[r2SCAN meta-GGA] TaV2W3 in P4/mmm, Mo substituting for W (next to 8 V and 6 W), 1 in 12: DOS near E_F (about ±0.4 eV) = 0.809 states/eV per atom
[r2SCAN meta-GGA] NbO in Pm-3m, W_Nb, W doping level: 4.17%: DOS near E_F (about ±0.4 eV) = 0.407 states/eV per atom
[HISS] Ni2Zr2Ge3 in P21/m, Au substituting for Ni, 1 in 8: DOS near E_F (about ±0.4 eV) = 0.274 states/eV per atom
[r2SCAN meta-GGA] LaYCo2 in C2: DOS near E_F (about ±0.4 eV) = 1.120 states/eV per atom